DFT results

Calculations on scandium tantalate (C2/c, monoclinic) with DFT-PBE yield a V/N of 11.3 Å^3/atom.